Computed values

Ac1 Cs2 S4 Y1 (P2/m, no. 10); r2SCAN+rVV10; average volume per atom 31.6 A^3/atom
CeU4O10 (R-3m); r2SCAN+U; μ_0M_s 0.45 T; DOS spin polarization at E_F 100 %
Ga3 Ge2 Y3 Zn1 (P-62m, no. 189); r²SCAN; second-order elastic constant C11 125 GPa; second-order elastic constant C12 62.6 GPa; second-order elastic constant C13 52.0 GPa; second-order elastic constant C33 153 GPa; second-order elastic constant C44 51.7 GPa
Mg1 Mn1 O7 P2 (P-1, no. 2); r2SCAN+U; electron m* at 16° relative to [10−1] 0.55 m₀; electron m* at 20° relative to [101] 0.60 m₀; effective mass of electrons (18° from the normal to the a–c plane) 0.63 m₀